Simulation summary

Q: What does HSE06 give for AgPtSc in P4/nmm?
A: The average DOS within approximately ±0.4 eV of the Fermi level is 0.427 states/eV per atom.

Q: What does PBEsol give for a neutral Ti monovacancy (V(Ti)) (site 4 of 4) in Ti3Se5 in P-1 (supercell of 32 atoms, under titanium-rich conditions)?
A: The energy of formation is 3.8 eV.